DFT results

With RPBE ΔSCF on r2SCAN+rVV10 geometries, we obtain for an In atom (bonded to 3 Ru of the surface) of reacted InCl3 (split into In (on Ru) and 3 × Cl (on Ru)) on Ru(0001), with a quarter layer of O in hcp hollows (2×2) (coverage 0.99 per nm²) (remark: not checked against measurements; other products may be lower) a core-level In 3d5/2 binding-energy shift (relative to In bonded to 3 Cl in gaseous InCl3, after adding the adsorbate-free surface's work function) of -4.09 eV. Calculations on a Ga atom (neighbours O at 1.80, 1.88 and 1.90 Å; H at 1.58 Å; nearest metal Zn at 3.23 Å; 1.58 Å from the defect) at an O vacancy holding one H (charge -1; as H on metal; the missing O was bonded to 2 Ga and 1 Zn; nearest metals Zn at 1.6 Å, Ga at 1.8 Å, Ga at 1.9 Å, Zn at 3.2 Å and In at 3.3 Å) in amorphous InGaZnO4 with r2SCAN ΔSCF (remark: not checked against measurements; a learned potential made the glass; it may ionize in a larger cell; metals trap two of the electrons, and in HSE06 such forms are almost never as stable as charge +1; without the cell's charged background, about 0.2 eV higher per unit of positive charge) yield a core-level Ga 2p binding-energy shift (relative to its element's mean in the defect-free film) of -0.10 eV. Calculations on a substitutional nitrogen impurity at the oxygen site neighboring the copper interstitial in α-quartz SiO2 (most favourable atomic arrangement for each defect charge) with DD-r2SCAN (remark: not checked against measurements) yield a transition level above valence band (+1/0) of 5.02 eV, a pressure coefficient of the transition level's height above the valence band (+1/0) of 27 meV/GPa and a pressure coefficient of the transition level's depth below the conduction band (+1/0) of 102 meV/GPa. Calculations on a substitutional indium impurity at the hafnium site neighboring a vacancy on the oxygen sublattice in m-HfO2 (charge 0, spin 1/2, on the O site with 3 Hf at a mean 2.08 Å, about C1 symmetry, nucleus: O with 2 Hf at 1.99 to 2.03 Å and 1 In at 2.21 Å, 2.21 Å from the atom with the most spin) with DFT-HSE06 (remark: this charge is never the stable one) yield an isotropic ¹⁷O hyperfine coupling a of -38.8 MHz, an axial ¹⁷O hyperfine coupling b (A∥ = a + 2b) of -12.3 MHz, a quadrupole coupling eQVzz/h of ¹⁷O of -2.01 MHz, a field-gradient asymmetry η of 0.60, a net spin on the atom (in its Voronoi cell) of 0.083 electrons and a net s spin on the atom (in its PAW sphere) of 0.005 electrons.